Calculations on YPtGa (P-62m) with WC yield a formation energy of -1.11 eV per atom.
Calculations on Ti₂RuBa₃O₉ (No. 123) with revPBE (remark: doubtful: it includes the strain energy of another functional's geometry) yield a formation energy of -2.60 eV per atom.
With MACE-MPA-0+D3(BJ) (machine-learned potential), we obtain for Zr₂Hf₄SiGeO₁₆ (No. 115) a formation energy of -3.20 eV per atom.
With PBE, we obtain for NbLiS₃ (No. 12) (remark: doubtful: it includes the strain energy of another functional's geometry) a formation energy of -0.97 eV per atom.
Calculations on CoMoTi₂ (No. 10) with PBE yield a formation energy of -0.08 eV per atom.
Calculations on Zn₂HgPbTe₄ (No. 8) with PBEsol (remark: doubtful: it includes the strain energy of another functional's geometry) yield a formation energy of -0.35 eV per atom.
With PBE, we obtain for TaTiC₂ (No. 187) (remark: doubtful: it includes the strain energy of another functional's geometry) a formation energy of -0.62 eV per atom.
With PET-OMAD-S (machine-learned potential), we obtain for Mg₄S₂SeTe (No. 65) a formation energy of -1.19 eV per atom.